Computed values

Within rev-vdW-DF2, an ordered monolayer of the thiol C10H5F17S (R-SH → RS* + H*, R = 1H,1H,2H,2H-perfluorodecyl, H* on a surface anion) on bare (1̄11) surface of the monoclinic polymorph of ZrO₂ (2.25 molecules/nm², 1 per cell) (remark: this kind of calculation missed its lab check; such tilts were far too large) is found to have an off-normal tilt of the molecular chains of 56 degrees. Within HSE, B2 PdCu (Pm3̄m) (relaxed using the r2SCAN functional) is found to have a product of bulk resistivity and electron mean free path, ρ₀λ, for constant mean free path of 12.4 ×10⁻¹⁶ Ω m². Within r²SCAN, an In atom (bonded to 5 O; 2.70 Å from the defect) at an O vacancy holding two H (charge +2; as one H on metal and a hydroxyl; the missing O was bonded to 4 In; nearest metals In at 2.1 Å, In at 2.5 Å, In at 2.8 Å, In at 2.9 Å and In at 3.5 Å) in amorphous In2O3 (remark: not checked against measurements; a learned potential made the glass; without the cell's charged background, about 0.2 eV higher per unit of positive charge; with the core hole its sign may differ) is found to have an initial-state indium 1s core-electron binding energy minus its mean value in the film without defects of 0.58 eV and an In 1s BE shift (initial state only, same atom, defective minus pristine) of 0.55 eV. Within r2SCAN+rVV10, wurtzite GaN with 50% Er on the cation sublattice (cell and ions relaxed to zero stress, one Ga₂₄Er₂₄N₄₈ SQS cell, single ferroelectric domain) (remark: this method missed its lab check) is found to have a d33,f of a substrate-clamped film along the c axis of 14.48 pm/V.